Computed values

La5Cu2 (C2/c) by DFT-r2SCAN -> dNN(La–Cu) 2.93 angstrom
SrCa4Zn2 (P21/m) by DFT-r2SCAN -> dNN(Ca–Zn) 3.08 angstrom, dNN(Sr–Zn) 3.35 angstrom
Sc(OH)2Cl (No. 11) by r2SCAN+rVV10 -> dNN(O–H) 0.97 angstrom, dNN(Sc–O) 2.16 angstrom, dNN(H–Cl) 2.44 angstrom
La2RhGa3 intermetallic (No. 69) by DFT-r2SCAN -> smallest gallium–gallium separation d_min 2.51 angstrom, dNN(Rh–Ga) 2.52 angstrom, dNN(La–Rh) 3.15 angstrom, dNN(La–Ga) 3.22 angstrom
Sr2Cu4InGe3 (P-4m2) by DFT-r2SCAN -> dNN(Cu–Ge) 2.46 angstrom, dNN(Cu–In) 2.62 angstrom, dNN(Sr–Ge) 3.26 angstrom
ScPd intermetallic (No. 63) by DFT-r2SCAN -> dNN(Sc–Pd) 2.69 angstrom
LaRhIn4 intermetallic (No. 63) by DFT-r2SCAN -> dNN(Rh–In) 2.62 angstrom, smallest indium–indium separation d_min 2.92 angstrom, dNN(La–In) 3.31 angstrom
Y3AuGe3 (yttrium gold germanide) (No. 12) by DFT-r2SCAN -> dNN(Au–Ge) 2.58 angstrom, smallest germanium–germanium separation d_min 2.58 angstrom, dNN(Y–Ge) 2.96 angstrom
Cs2CdThO4 (cesium cadmium thorium oxide) (No. 10) by DFT-r2SCAN -> dNN(Th–O) 2.33 angstrom, dNN(Cd–O) 2.40 angstrom, dNN(Cs–O) 2.96 angstrom
RbPtUS3 (rubidium platinum uranium sulfide) (No. 63) by DFT-r2SCAN -> dNN(Pt–S) 2.39 angstrom, dNN(U–S) 2.70 angstrom, dNN(Rb–S) 3.38 angstrom
Ba3Al2Sn3 intermetallic (No. 63) by DFT-r2SCAN -> dNN(Al–Sn) 2.81 angstrom, dNN(Ba–Sn) 3.36 angstrom, dNN(Ba–Al) 3.56 angstrom
D022 MoNi3 (No. 139) by DFT-r2SCAN -> dNN(Mo–Ni) 2.51 angstrom, smallest nickel–nickel separation d_min 2.51 angstrom
ZnAt2 (No. 137) by r2SCAN+rVV10 -> dNN(Zn–At) 2.72 angstrom
Y2Ni3Al9 (Cmcm) by DFT-r2SCAN -> dNN(Ni–Al) 2.48 angstrom, dNN(Y–Al) 2.96 angstrom
Na3Cd4F12 (sodium cadmium fluoride) (No. 204) by DFT-r2SCAN -> dNN(Cd–F) 2.19 angstrom, dNN(Na–F) 2.26 angstrom
Zr5Ru6Sn intermetallic (No. 71) by DFT-r2SCAN -> dNN(Zr–Ru) 2.77 angstrom, dNN(Ru–Sn) 2.83 angstrom
EuMoON2 (No. 1) by DFT-r2SCAN -> dNN(Mo–N) 1.76 angstrom, dNN(Mo–O) 1.95 angstrom, dNN(Eu–O) 2.40 angstrom
ErW(CN)8·4H2O (No. 129) by r2SCAN+rVV10 -> dNN(O–H) 0.98 angstrom, dNN(C–N) 1.16 angstrom, dNN(W–C) 2.14 angstrom, dNN(Er–O) 2.33 angstrom
Rb2SbF5 (No. 63) by DFT-r2SCAN -> dNN(Sb–F) 1.96 angstrom, dNN(Rb–F) 2.75 angstrom
TiPd5Pt6 intermetallic (No. 71) by DFT-r2SCAN -> dNN(Pd–Pt) 2.72 angstrom, dNN(Ti–Pt) 2.72 angstrom, smallest palladium–palladium separation d_min 2.74 angstrom
Cs2Li2UTe4 (cesium lithium uranium telluride) (No. 12) by r2SCAN+rVV10 -> dNN(Li–Te) 2.75 angstrom, dNN(U–Te) 3.07 angstrom, dNN(Cs–Te) 3.84 angstrom
NiSe3O9 (No. 9) by r2SCAN+U -> dNN(Se–O) 1.59 angstrom, dNN(Ni–O) 2.03 angstrom
NaOsH2Br8 (C2/m) by r2SCAN+rVV10 -> dNN(H–Br) 1.45 angstrom, dNN(Os–Br) 2.46 angstrom, dNN(Na–Br) 2.89 angstrom
Ce2BiON (No. 119) by DFT-r2SCAN -> dNN(Ce–N) 2.30 angstrom, dNN(Ce–O) 2.30 angstrom, dNN(Ce–Bi) 3.58 angstrom